When the surface step H2* → 2 H* over Si-terminated TaSi2(10-12) carrying 9.2 Cl per nm² (1.53 nm² cell) is calculated with harmonic transition-state theory on optB88-vdW//rev-vdW-DF2 (remark: the same calculation in rev-vdW-DF2 missed its lab check on clean surfaces' barriers; the surface itself rearranges; the layer rearranges into a lower form than its reference; the layer has a lower arrangement that the search missed; counts from the reactant's rearranged layer; the top may be too high, as its layer is in a higher form than the reactant's; may include a further rebuilding of the surface; the layer is metastable; getting through the layer probably has a higher barrier), the log10 of the forward rate coefficient in s⁻¹ at 200 °C is 3.6, the log10 of the forward rate coefficient in s⁻¹ at 300 °C is 4.6 and the log10 of the forward rate coefficient in s⁻¹ at 400 °C is 5.3.
We ran harmonic transition-state theory on rev-vdW-DF2 on the reaction AlH3(N(CH3)3)* → AlH2(N(CH3)3)* + H* on Al-terminated Al3Ti(110) precovered with 15.0 F per nm² (1.4 nm² cell) (remark: this method missed its lab check on clean surfaces' barriers; the surface itself rearranges; the layer rearranges into a lower form than its reference; an adsorbed state may be short-lived; it may split as it lands; the layer has a lower arrangement that the search missed; the barrier may be far too high, as the path may not begin at the reactant's lowest pose; counts from the reactant's rearranged layer; the top may be too high, as its layer is in a higher form than the reactant's; may include a further rebuilding of the surface; may be too fast, as any rise to the separated fragments isn't counted) and found that its log10 of the forward rate coefficient in s⁻¹ at 200 °C is 1.7, its log10 of the forward rate coefficient in s⁻¹ at 300 °C is 3.4 and its log10 of the forward rate coefficient in s⁻¹ at 400 °C is 4.6.
When the reaction Ru(dmpd)2* → Ru(CH3C(CH2)CHC(CH2)CH2)(dmpd)* + H* on Ru(10-15) precovered with 5.9 NH per nm² (1.69 nm² cell, dmpd: 2,4-dimethylpentadienyl) is calculated with harmonic transition-state theory on rev-vdW-DF2 (remark: this method missed its lab check on clean surfaces' barriers; the layer rearranges into a higher form than its reference, and a lower one may exist; the search may have missed a lower arrangement of the layer; may be too fast, as any rise to the separated fragments isn't counted), the log10 of the forward rate coefficient in s⁻¹ at 200 °C is 8.4, the log10 of the forward rate coefficient in s⁻¹ at 300 °C is 9.2, the log10 of the forward rate coefficient in s⁻¹ at 400 °C is 9.8 and the log10(reaction probability per collision from the gas) at 300 °C, site blocking by the layer ignored is 0.0.
When RhCl(PF3)2* → RhCl(PF3)* + PF3* on Rh(211) precovered with 7.9 O atoms/nm² (1.78 nm² cell) is calculated with harmonic transition-state theory on optB88-vdW//rev-vdW-DF2 (remark: the same calculation in rev-vdW-DF2 missed its lab check on clean surfaces' barriers; the surface itself rearranges; the layer rearranges into a higher form than its reference, and a lower one may exist; it may split as it lands; the barrier may be far too high, as the path may not begin at the reactant's lowest pose; may be too fast, as any rise to the separated fragments isn't counted), the log10 of the forward rate coefficient in s⁻¹ at 200 °C is 7.5, the log10 of the forward rate coefficient in s⁻¹ at 300 °C is 8.3 and the log10 of the forward rate coefficient in s⁻¹ at 400 °C is 8.9.
We ran harmonic transition-state theory on r2SCAN+rVV10//rev-vdW-DF2 on the reaction Ir(CH2CHCH2)3* → Ir(CH2CHCH2)2(CH2CCH2)* + H* on Ir(211) precovered with 7.7 O per nm² (1.82 nm² cell) (remark: the same calculation in rev-vdW-DF2 missed its lab check on clean surfaces' barriers; may be too fast, as any rise to the separated fragments isn't counted) and found that its log10 of the forward rate coefficient in s⁻¹ at 200 °C is 9.5, its log10 of the forward rate coefficient in s⁻¹ at 300 °C is 9.9, its log10 of the forward rate coefficient in s⁻¹ at 400 °C is 10.2 and its log10(reaction probability per collision from the gas) at 300 °C, site blocking by the layer ignored is 0.0.
When adsorbed CHCCHCHC → adsorbed CCHCHCC + adsorbed H on η2-CuAl(001) with Al/Cu termination, lattice axes labelled so that b < c < a is calculated with harmonic transition-state theory on r2SCAN+rVV10//rev-vdW-DF2 (remark: the same calculation in rev-vdW-DF2 missed its lab check on barriers), the log10 of the forward rate coefficient in s⁻¹ at 200 °C is 2.0, the log10 of the forward rate coefficient in s⁻¹ at 300 °C is 4.0, the log10 of the forward rate coefficient in s⁻¹ at 400 °C is 5.4 and the 300 °C reverse rate constant per site at unit coverages, log10(k/s⁻¹) is 5.4.
When the splitting of surface-bound CH3CH(CH3)NCCH2 into surface-bound CH3C(CH3)NCCH2 and one hydrogen adatom on the nickel/silicon-terminated (010) face of NiSi (b the shortest axis, c the longest) is calculated with harmonic transition-state theory on optB88-vdW//rev-vdW-DF2 (remark: the same calculation in rev-vdW-DF2 missed its lab check on barriers), the log10 of the forward rate coefficient in s⁻¹ at 200 °C is 3.6, the log10 of the forward rate coefficient in s⁻¹ at 300 °C is 5.1, the log10 of the forward rate coefficient in s⁻¹ at 400 °C is 6.2, the 300 °C reverse rate constant per site at unit coverages, log10(k/s⁻¹) is 5.9 and the log10 γ at 300 °C, γ = reaction probability per gas-surface collision is 0.0.
When the reaction Ni(cyclo[C(CHCH3)CHCHCHCH])* → Ni* + cyclo[C(CHCH3)CHCHCHCH]* on Ni-terminated δ-Ni2Si(100) (axes b < a < c) precovered with 15.3 Si per nm² (1.05 nm² cell) is calculated with harmonic transition-state theory on r2SCAN+rVV10//rev-vdW-DF2 (remark: the same calculation in rev-vdW-DF2 missed its lab check on clean surfaces' barriers; the saddle has no imaginary mode on a rigid slab; DFT didn't follow the whole path; the saddle is mainly another motion than the bond's breaking), the log10 of the forward rate coefficient in s⁻¹ at 200 °C is 4.3, the log10 of the forward rate coefficient in s⁻¹ at 300 °C is 5.7, the log10 of the forward rate coefficient in s⁻¹ at 400 °C is 6.7 and the 300 °C reverse rate constant per site at unit coverages, log10(k/s⁻¹) is 5.8.
We ran harmonic transition-state theory on r2SCAN+rVV10//rev-vdW-DF2 on the reaction Al(N(CH3)2)(dmap)* → Al(N(CH3)2)* + dmap* on Al-terminated NiAl(100) (dmap: 1-dimethylamino-2-propoxide) (remark: the same calculation in rev-vdW-DF2 missed its lab check on barriers; only an estimate, as no saddle converged) and found that its log10 of the forward rate coefficient in s⁻¹ at 200 °C is 2.0, its log10 of the forward rate coefficient in s⁻¹ at 300 °C is 4.1, its log10 of the forward rate coefficient in s⁻¹ at 400 °C is 5.6 and its 300 °C reverse rate constant per site at unit coverages, log10(k/s⁻¹) is 3.8.
When loss of N(CH3)2 from cyclopentadienyl Al(N(CH3)2)2(Cp)* to give Al(N(CH3)2)(Cp)* and N(CH3)2* on the Al termination of Ni2Al3(10-11) is calculated with harmonic transition-state theory on optB88-vdW//rev-vdW-DF2 (remark: the same calculation in rev-vdW-DF2 missed its lab check on barriers; an adsorbate's ring lies on the surface, and has nearly left its metal), the log10 of the forward rate coefficient in s⁻¹ at 200 °C is 4.1, the log10 of the forward rate coefficient in s⁻¹ at 300 °C is 5.8 and the log10 of the forward rate coefficient in s⁻¹ at 400 °C is 7.0.
We ran harmonic transition-state theory on RPBE//rev-vdW-DF2 on N2O(ads) → N2(ads) + O(ads) on Mo(110) at a CH2CHCHCH2 precoverage of 1.8 nm⁻² (1.12 nm² cell) (remark: the layer rearranges into a higher form than its reference, and a lower one may exist; an adsorbed state may be short-lived; it may split as it lands; the layer has a lower arrangement that the search missed; no saddle, as the path falls straight to the products) and found that its log10 of the forward rate coefficient in s⁻¹ at 200 °C is 12.8, its log10 of the forward rate coefficient in s⁻¹ at 300 °C is 12.8 and its log10 of the forward rate coefficient in s⁻¹ at 400 °C is 12.8.
When the conversion of cyclo[CH(SiCl)CHCHCHCH](ads) to Cp(ads) and SiCl(ads) on HfSi(210) terminated by silicon (cell setting b < c < a) is calculated with harmonic transition-state theory on r2SCAN+rVV10//rev-vdW-DF2 (remark: the same calculation in rev-vdW-DF2 missed its lab check on barriers; the saddle has no imaginary mode on a rigid slab), the log10 of the forward rate coefficient in s⁻¹ at 200 °C is 5.2, the log10 of the forward rate coefficient in s⁻¹ at 300 °C is 6.4, the log10 of the forward rate coefficient in s⁻¹ at 400 °C is 7.3 and the 300 °C reverse rate constant per site at unit coverages, log10(k/s⁻¹) is 5.4.
We ran harmonic transition-state theory on r2SCAN+rVV10//rev-vdW-DF2 on Br transfer to the surface (NbBr5* → NbBr4* + Br*) on the Si-terminated NbSi2(10-12) slab with a preadsorbed Nb layer of 16.9 atoms nm⁻² (1.53 nm² cell) (remark: the same calculation in rev-vdW-DF2 missed its lab check on clean surfaces' barriers; the surface itself rearranges; a bond is so stretched that an adsorbate may be little more than its pieces; the layer rearranges into a lower form than its reference; an adsorbed state may be short-lived; it may split as it lands; counts from the reactant's rearranged layer; the layer is metastable; only an estimate, as no saddle converged; may be too fast, as any rise to the separated fragments isn't counted) and found that its log10 of the forward rate coefficient in s⁻¹ at 200 °C is 13.0, its log10 of the forward rate coefficient in s⁻¹ at 300 °C is 13.1 and its log10 of the forward rate coefficient in s⁻¹ at 400 °C is 13.1.
We ran harmonic transition-state theory on optB88-vdW//rev-vdW-DF2 on the reaction Cu(hfac)2* → Cu(hfac)* + hfac* on Al-terminated θ-CuAl2(001) precovered with 1.6 CH3CH(CH2)CH3 per nm² (1.83 nm² cell, hfac: hexafluoroacetylacetonate) (remark: the same calculation in rev-vdW-DF2 missed its lab check on clean surfaces' barriers; the surface itself rearranges; an adsorbed state may be short-lived; it may split as it lands; the layer has a lower arrangement that the search missed; the saddle has no imaginary mode on a rigid slab; may be too fast, as any rise to the separated fragments isn't counted) and found that its log10 of the forward rate coefficient in s⁻¹ at 200 °C is 12.4, its log10 of the forward rate coefficient in s⁻¹ at 300 °C is 12.4 and its log10 of the forward rate coefficient in s⁻¹ at 400 °C is 12.4.
When the reaction Hf(N(CH3)2)3(NH3)* → Hf(N(CH3)2)3(NH2)* + H* on Hf/N-terminated HfN(100) is calculated with harmonic transition-state theory on RPBE//rev-vdW-DF2 (remark: the barrier may be too low, as DFT didn't follow the whole path), the log10 of the forward rate coefficient in s⁻¹ at 200 °C is 9.1, the log10 of the forward rate coefficient in s⁻¹ at 300 °C is 9.6, the log10 of the forward rate coefficient in s⁻¹ at 400 °C is 10.0 and the 300 °C reverse rate constant per site at unit coverages, log10(k/s⁻¹) is -9.7.
We ran harmonic transition-state theory on RPBE//rev-vdW-DF2 on the reaction Zr(MeCp)2* → Zr(MeCp)* + (MeCp)* on Al-terminated D023-ZrAl3(110) and found that its log10 of the forward rate coefficient in s⁻¹ at 200 °C is 6.6, its log10 of the forward rate coefficient in s⁻¹ at 300 °C is 7.7, its log10 of the forward rate coefficient in s⁻¹ at 400 °C is 8.5 and its 300 °C reverse rate constant per site at unit coverages, log10(k/s⁻¹) is 0.1.